{"formula": "wurtzite Al0.75Sc0.25N with Ca on 2.08% of the cation sites and Hf on 2.08% of the cation sites", "case": "stress-free, one quasi-random Al34Sc12HfCaN48 cell", "xc": "LDA", "remark": "the same calculation in r2SCAN+rVV10 missed its lab check", "thickness-extensional coupling factor squared, k_t² [%]": 19.4}
{"formula": "wurtzite Al0.75Sc0.25N with Ga on 16.7% of the cation sites", "case": "(0001) film at +3% biaxial strain, one quasi-random Al28Sc12Ga8N48 cell", "xc": "LDA", "remark": "the same calculation in r2SCAN+rVV10 missed its lab check", "thickness-extensional coupling factor squared, k_t² [%]": 30.8}
{"formula": "wurtzite GaN with 8.33% Yb on the cation sublattice", "case": "no applied stress, one SQS realization with cell contents Ga44Yb4N48", "xc": "HSE06", "remark": "not checked against measurements", "thickness-extensional coupling factor squared, k_t² [%]": 3.3}
{"formula": "wurtzite AlN with Yb on 4.17% of the cation sites", "case": "stress-free, one quasi-random Al46Yb2N48 cell", "xc": "HSE06", "remark": "the same calculation in r2SCAN+rVV10 missed its lab check", "thickness-extensional coupling factor squared, k_t² [%]": 8.0}
{"formula": "wurtzite Al0.67Sc0.33N with 16.7% Y on the cation sublattice", "case": "(0001) film, -2% biaxial strain, one Al24Sc16Y8N48 SQS", "xc": "PBEsol", "remark": "the same calculation in r2SCAN+rVV10 missed its lab check", "thickness-extensional coupling factor squared, k_t² [%]": 20.9}
{"formula": "wurtzite AlN with Mg on 16.7% of the cation sites and Sn on 16.7% of the cation sites", "case": "stress-free, one quasi-random Al32Mg8Sn8N48 cell", "xc": "r²SCAN", "remark": "the same calculation in r2SCAN+rVV10 missed its lab check", "thickness-extensional coupling factor squared, k_t² [%]": 7.4}
{"formula": "wurtzite AlN alloyed with Mg and Hf at 16.7% and 16.7% of the cation sites, respectively", "case": "no applied stress, one SQS realization with cell contents Al32Mg8Hf8N48", "xc": "PBEsol", "remark": "the same calculation in r2SCAN+rVV10 missed its lab check", "thickness-extensional coupling factor squared, k_t² [%]": 20.2}
{"formula": "wurtzite Al0.75Sc0.25N alloyed with Mg and Zr at 4.17% and 4.17% of the cation sites, respectively", "case": "no applied stress, one SQS realization with cell contents Al32Sc12Zr2Mg2N48", "xc": "HSE06", "remark": "the same calculation in r2SCAN+rVV10 missed its lab check", "thickness-extensional coupling factor squared, k_t² [%]": 19.1}
{"formula": "wurtzite ZnO with Mg on 33.3% of the cation sites", "case": "(0001) film at +2% biaxial strain, one quasi-random Zn32Mg16O48 cell", "xc": "r2SCAN+rVV10", "remark": "not checked against measurements", "thickness-extensional coupling factor squared, k_t² [%]": 23.4}
{"formula": "wurtzite-structure Al0.75Sc0.25N with 12.5% cation-site occupancy by titanium and 4.17% charge-compensating metal-site vacancies", "case": "no applied stress, one SQS realization with cell contents Al28Sc12Ti6N48", "xc": "r2SCAN+rVV10", "remark": "this method missed its lab check; functionals disagree widely", "thickness-extensional coupling factor squared, k_t² [%]": 34.0}
{"formula": "wurtzite-structure Al0.75Sc0.25N with 12.5% cation-site occupancy by silicon and 4.17% charge-compensating metal-site vacancies", "case": "no applied stress, one SQS realization with cell contents Al28Sc12Si6N48", "xc": "HSE06", "remark": "the same calculation in r2SCAN+rVV10 missed its lab check", "thickness-extensional coupling factor squared, k_t² [%]": 15.3}
{"formula": "wurtzite AlN alloyed with Ca and V at 16.7% and 8.33% of the cation sites, respectively", "case": "no applied stress, one SQS realization with cell contents Al36Ca8V4N48", "xc": "r²SCAN", "remark": "the same calculation in r2SCAN+rVV10 missed its lab check", "thickness-extensional coupling factor squared, k_t² [%]": 6.6}
{"formula": "wurtzite AlN with Cr on 16.7% of the cation sites", "case": "stress-free, one quasi-random Al40Cr8N48 cell", "xc": "HSE06", "remark": "the same calculation in r2SCAN+rVV10 missed its lab check", "thickness-extensional coupling factor squared, k_t² [%]": 14.8}
{"formula": "wurtzite AlN with B on 12.5% of the cation sites", "case": "stress-free, one quasi-random Al42B6N48 cell", "xc": "r²SCAN", "remark": "the same calculation in r2SCAN+rVV10 missed its lab check", "thickness-extensional coupling factor squared, k_t² [%]": 4.1}
{"formula": "wurtzite Al0.67Sc0.33N with 2.08% Hf on the cation sublattice and 2.08% C on the anion sublattice", "case": "no applied stress, one SQS realization with cell contents Al31Sc16HfCN47", "xc": "LDA", "remark": "the same calculation in r2SCAN+rVV10 missed its lab check", "thickness-extensional coupling factor squared, k_t² [%]": 30.0}
{"formula": "wurtzite AlN with Be on 4.17% of the cation sites and Hf on 4.17% of the cation sites", "case": "stress-free, one quasi-random Al44Be2Hf2N48 cell", "xc": "r²SCAN", "remark": "the same calculation in r2SCAN+rVV10 missed its lab check", "thickness-extensional coupling factor squared, k_t² [%]": 7.5}
{"formula": "wurtzite-structure Zn0.67Mg0.33O with 4.17% cation-site occupancy by hafnium and 4.17% charge-compensating metal-site vacancies", "case": "no applied stress, one SQS realization with cell contents Zn28Mg16Hf2O48", "xc": "LDA", "remark": "not checked against measurements", "thickness-extensional coupling factor squared, k_t² [%]": 19.9}
{"formula": "wurtzite GaN alloyed with Ca and Si at 16.7% and 16.7% of the cation sites, respectively", "case": "no applied stress, one SQS realization with cell contents Ga32Ca8Si8N48", "xc": "LDA", "remark": "not checked against measurements; functionals disagree widely", "thickness-extensional coupling factor squared, k_t² [%]": 2.5}
{"formula": "wurtzite AlN with Y on 8.33% of the cation sites", "case": "stress-free, one quasi-random Al44Y4N48 cell", "xc": "HSE06", "remark": "the same calculation in r2SCAN+rVV10 missed its lab check", "thickness-extensional coupling factor squared, k_t² [%]": 9.3}
{"formula": "wurtzite Al0.67Sc0.33N with 8.33% La on the cation sublattice", "case": "(0001) film, +1% biaxial strain, one Al28Sc16La4N48 SQS", "xc": "r2SCAN+rVV10", "remark": "this method missed its lab check", "thickness-extensional coupling factor squared, k_t² [%]": 20.1}
{"formula": "wurtzite Ga0.75Sc0.25N with 33.3% Al on the cation sublattice", "case": "no applied stress, one SQS realization with cell contents Ga20Al16Sc12N48", "xc": "r2SCAN+rVV10", "remark": "not checked against measurements", "thickness-extensional coupling factor squared, k_t² [%]": 10.5}
{"formula": "wurtzite AlN with Ca on 16.7% of the cation sites and Si on 16.7% of the cation sites", "case": "(0001) film at +3% biaxial strain, one quasi-random Al32Ca8Si8N48 cell", "xc": "r²SCAN", "remark": "the same calculation in r2SCAN+rVV10 missed its lab check", "thickness-extensional coupling factor squared, k_t² [%]": 9.8}
{"formula": "wurtzite GaN alloyed with Be and Sn at 8.33% and 8.33% of the cation sites, respectively", "case": "no applied stress, one SQS realization with cell contents Ga40Be4Sn4N48", "xc": "HSE06", "remark": "not checked against measurements", "thickness-extensional coupling factor squared, k_t² [%]": 1.6}
{"formula": "wurtzite GaN with 16.7% Y on the cation sublattice", "case": "(0001) film, -2% biaxial strain, one Ga40Y8N48 SQS", "xc": "r2SCAN+rVV10", "remark": "not checked against measurements", "thickness-extensional coupling factor squared, k_t² [%]": 2.4}